DFT results

r2SCAN meta-GGA predicts that V₃C in #63 has a shear modulus of 145 GPa and a Young's modulus of 366 GPa.
r2SCAN+rVV10 gives the (102) surface of Zn₂CdCaTe₄ in #121 an ionization energy of 5.48 eV.
r2SCAN with spin-orbit coupling gives chalcopyrite SnCdAs₂ an inversion energy by r2SCAN (negative if inverted) of -0.09 eV.
r2SCAN meta-GGA predicts that Cr₂Hf in #227 (NSP calculation) has a shear modulus of 72.5 GPa and a Young's modulus of 194 GPa.
r2SCAN meta-GGA predicts that the (011) surface of CdSbP in #24 has a surface energy of 0.56 J/m².
r2SCAN meta-GGA gives Ga₂ZnPt₅ in #65 a density of 16.68 g/cm³, an energy above competing phases of 2 meV/atom, a cohesive energy of 5.03 eV/atom and a states at Fermi level of 0.14 per eV per atom.
DFT (PBEsol) predicts that MoTaN in #129 has a shear modulus of 183 GPa and a Young's modulus of 463 GPa.
HSE06 hybrid DFT gives Mg₂GeSiN₄ in #7 a calculated band gap of 4.91 eV.
r2SCAN meta-GGA predicts that Ni₁₅NbSb₄ in #123 (remark: the magnetic order is undecided) has a magnetic moment of 0.11 μB per atom.
HSE06 hybrid DFT predicts that YAM (Al₂Y₄O₉) has a calculated band gap of 6.04 eV.
PBEsol+DMFT at 600 K with a fixed double counting, paramagnetic predicts that Mn₃C₂ in #167 has a paramagnet's gap by DMFT of 0.0 eV, a mass enhancement by DMFT of 3.02, an electronic heat capacity coefficient γ by DMFT, per formula unit of 62.2 mJ/(mol K²), a largest instantaneous local moment along one axis by DMFT of 2.34 μB and a paramagnet's largest lasting local moment along one axis by DMFT of 1.38 μB.
DFT (PBEsol) gives MnP-type IrSi in Pnma a shear modulus of 94 GPa and a Young's modulus of 248 GPa.